With r2SCAN on r2SCAN+rVV10 geometries, we obtain for a free-standing (111) film of 4 cation layers cut from polar orthorhombic (Pca21) ZrO2 (polar axis c, 1×2 cell, with 1 × (O²⁻ added on the positive face and O²⁻ taken off on the negative face) per 92 Å² cell) (remark: not checked against measurements) a surface energy (mean of both faces) of 1.28 J/m2, an energy with respect to the bulk monoclinic (P21/c) phase of 508.4 meV per cation, an energy of the parent bulk crystal relative to the bulk monoclinic (P21/c) phase of 50.0 meV per cation, a total-energy difference from the pristine slab per charge pair introduced at the surfaces (negative = stabilizing) of -0.403 eV and a difference in vacuum energy level, positively poled face minus negatively poled face of 0.23 eV.
Calculations on a freestanding (-101)-oriented monoclinic Hf$_{0.5}$Zr$_{0.5}$O$_2$ (P21/c) thin film with a thickness of 10 cation layers (Hf and Zr in alternate planes, bare) with LDA on r2SCAN+rVV10 geometries (remark: not checked against measurements) yield a surface energy (mean of both faces) of 1.63 J/m2, an energy with respect to the bulk monoclinic (P21/c) phase of 356.0 meV per cation and a size of the vacuum-level shift from one face to the other of 0.00 eV.